Calculated properties

r2SCAN gives Sr5Si3F (space group I4/mcm) a resistivity times mean free path along worst axis of 103 ×10⁻¹⁶ Ω m² and a spin polarisation of current of -82 %. r2SCAN predicts that Ga9Pd2Yb3 (space group Immm) has a resistivity times mean free path along worst axis of 25.1 ×10⁻¹⁶ Ω m². r2SCAN predicts that NbCuIn (space group I4mm) has a resistivity times mean free path along worst axis of 44.9 ×10⁻¹⁶ Ω m². r2SCAN predicts that Ga4ZnCo5 (space group P4/mmm) has a resistivity times mean free path along worst axis of 27.3 ×10⁻¹⁶ Ω m². r²SCAN+rVV10 predicts that AgSbTe (space group C2/m) has a resistivity times mean free path along worst axis of 38.7 ×10⁻¹⁶ Ω m². r2SCAN predicts that GaAuMn (space group Immm) has a resistivity times mean free path along worst axis of 28.8 ×10⁻¹⁶ Ω m². r2SCAN gives ScCuZn (space group P-6m2) a resistivity times mean free path along worst axis of 14.5 ×10⁻¹⁶ Ω m². r2SCAN gives Co3FeYB (space group P6/mmm) a resistivity times mean free path along worst axis of 20.8 ×10⁻¹⁶ Ω m². r2SCAN gives Ga2ZnCu4Sc (space group R-3m) a resistivity times mean free path along worst axis of 9.45 ×10⁻¹⁶ Ω m². r2SCAN gives Ga2Ag6Sr (space group P4/mmm) a resistivity times mean free path along worst axis of 18.2 ×10⁻¹⁶ Ω m². r2SCAN predicts that TaV4W5 (space group P4/mmm) has a resistivity times mean free path along worst axis of 9.42 ×10⁻¹⁶ Ω m². r2SCAN gives AlSc2Y6 (space group P4_2/mnm) a resistivity times mean free path along worst axis of 69.7 ×10⁻¹⁶ Ω m². r2SCAN predicts that Mg3Pd7P2 (space group Cmmm) has a resistivity times mean free path along worst axis of 20.4 ×10⁻¹⁶ Ω m². r2SCAN predicts that Pt5Pd5Fe2 (space group C2/m) has a resistivity times mean free path along worst axis of 14.3 ×10⁻¹⁶ Ω m² and a spin polarisation of current of 52 %. r2SCAN predicts that Pd8SbTe2 (space group C2/m) has a resistivity times mean free path along worst axis of 24.6 ×10⁻¹⁶ Ω m². r2SCAN predicts that GaPt6Ba2P (space group R-3m) has a resistivity times mean free path along worst axis of 137 ×10⁻¹⁶ Ω m². r2SCAN gives Sn4RhNi3Ca2 (space group P-4m2) a resistivity times mean free path along worst axis of 31.3 ×10⁻¹⁶ Ω m² and a spin polarisation of current of 11 %. r2SCAN gives IrMn2 (space group Pnma) a resistivity times mean free path along worst axis of 29.4 ×10⁻¹⁶ Ω m². r2SCAN gives Rh4Fe3V (space group Pmma) a resistivity times mean free path along worst axis of 18.6 ×10⁻¹⁶ Ω m² and a spin polarisation of current of 37 %. r2SCAN predicts that BiAu4Mn (space group P4/mmm) has a resistivity times mean free path along worst axis of 17.7 ×10⁻¹⁶ Ω m² and a spin polarisation of current of 15 %. r2SCAN predicts that Al6Ni5Mg (space group Cmmm) has a resistivity times mean free path along worst axis of 13.9 ×10⁻¹⁶ Ω m². r2SCAN gives Sr2Pd4InSb3 (space group P-4m2) a resistivity times mean free path along worst axis of 21.0 ×10⁻¹⁶ Ω m². r2SCAN gives Ga3Zn2Ba3 (space group C2/m) a resistivity times mean free path along worst axis of 54.5 ×10⁻¹⁶ Ω m². r2SCAN predicts that ordered ZrGa0.75Al0.25 (space group Pmm2) has a resistivity times mean free path along worst axis of 31.1 ×10⁻¹⁶ Ω m². r²SCAN+rVV10 gives As4Te3 (space group R-3m) a resistivity times mean free path along worst axis of 337 ×10⁻¹⁶ Ω m². r2SCAN gives Pt5BaGe2 (space group Immm) a resistivity times mean free path along worst axis of 34.4 ×10⁻¹⁶ Ω m². r2SCAN gives Ga2Zn2Ti3 (space group Cmmm) a resistivity times mean free path along worst axis of 36.4 ×10⁻¹⁶ Ω m². r2SCAN gives La2MgRh4Ga3 (space group P-4m2) a resistivity times mean free path along worst axis of 25.9 ×10⁻¹⁶ Ω m². r2SCAN gives AuPdBa6 (space group R-3) a resistivity times mean free path along worst axis of 62.0 ×10⁻¹⁶ Ω m² and a spin polarisation of current of 14 %. r2SCAN gives LaNi3Rh2 (space group Cmmm) a resistivity times mean free path along worst axis of 11.2 ×10⁻¹⁶ Ω m². r2SCAN gives Sn2Au5Ge2 (space group C2/m) a resistivity times mean free path along worst axis of 26.1 ×10⁻¹⁶ Ω m². r2SCAN predicts that BiMg5 (space group R32) has a resistivity times mean free path along worst axis of 12.9 ×10⁻¹⁶ Ω m².